Computed values

Q: What does PBEsol on HSE06 geometries give for a complex of a carbon-for-nitrogen substitution and interstitial hydrogen in β-Si3N4 (P63/m) (charge -1, spin 1/2, on the N site with 3 Si at a mean 1.74 Å, about Cs symmetry, nucleus: Si with 4 N at 1.73 to 1.84 Å, with the most spin, mean of 2 alike) (remark: this charge is never the stable one)?
A: The net spin within the atom's Voronoi cell is 0.194 electrons.

Q: What does r²SCAN on HSE06 geometries give for interstitial iron in 4H-SiC (4H polytype, charge -1, spin 1/2, about C1 symmetry, nucleus: Si with 4 C at 1.88 to 2.03 Å and 1 Fe at 2.19 Å, 2.19 Å from the atom with the most spin)?
A: The net spin within the atom's Voronoi cell is 0.007 electrons.

Task: estimate the HSE06 result for Ir on Si's site in diamond cubic Si (Fd-3m) (charge 0, spin 1/2, about C3v symmetry, nucleus: Ir with 4 Si at 2.31 to 2.34 Å, part of the defect and with the most spin).
Answer: net spin within the atom's Voronoi cell 0.251 electrons, atomic s spin population ρs (PAW sphere) 0.001 electrons, p-orbital spin population in the atom's PAW sphere 0.022 electrons and d-projected spin magnetization within the atom's PAW sphere 0.094 electrons

Task: estimate the r²SCAN on HSE06 geometries result for interstitial molybdenum in monoclinic HfO2 (charge +3, spin 1/2, about C1 symmetry, nucleus: Hf with 7 O at 2.04 to 2.25 Å, 3.87 Å from the atom with the most spin).
Answer: net spin within the atom's Voronoi cell 0.003 electrons

Task: estimate the r²SCAN on HSE06 geometries result for Si on Al's site next to a vacancy of Al in alpha-Al2O3 (R-3c) (charge +1, spin 3/2, about C3 symmetry, nucleus: Si with 6 O at 1.77 to 1.87 Å, part of the defect, 3.8 Å from the atom with the most spin) (remark: the ground state is unsure).
Answer: net spin within the atom's Voronoi cell -0.001 electrons

Task: estimate the r²SCAN on HSE06 geometries result for interstitial copper in α-quartz SiO2 (charge +2, spin 1/2, about C1 symmetry, nucleus: Cu with 4 O at 1.89 to 2.26 Å, part of the defect and with the most spin).
Answer: net spin within the atom's Voronoi cell 0.693 electrons

Q: What does r²SCAN on HSE06 geometries give for a complex of a vacant tin site and interstitial hydrogen in rutile SnO2 (charge -2, spin 1/2, about C1 symmetry, nucleus: Sn with 6 O at 2.02 to 2.07 Å, 2.07 Å from the atom with the most spin)?
A: The net spin within the atom's Voronoi cell is -0.007 electrons.

Task: estimate the HSE06 result for vanadium (V, which isn't a vacancy) on Ga's site in InGaZnO4 (P2/m) (Ga and Zn ordered in rows, charge +1, spin 1/2, about Cs symmetry, nucleus: V with 5 O at 1.71 to 2.12 Å, part of the defect and with the most spin).
Answer: net spin within the atom's Voronoi cell 0.970 electrons, atomic s spin population ρs (PAW sphere) 0.007 electrons, p-orbital spin population in the atom's PAW sphere 0.005 electrons and d-projected spin magnetization within the atom's PAW sphere 0.958 electrons